CaBeSi [P-6m2, No. 187]
functional: r²SCAN
heat of formation: -0.4 eV per atom

CrSeI [F-43m, No. 216]
functional: r2SCAN+rVV10
maximum magnetic moment on an individual atom: 2.98 μB
saturation magnetic polarisation Js: 0.43 T
FM stabilisation energy against the most favourable competing order: 3.3 meV per magnetic atom